{"compound": "CsMnFeS3", "space_group": "C2221", "method": "DFT-PBE", "net magnetic moment [μB per atom]": 0.00}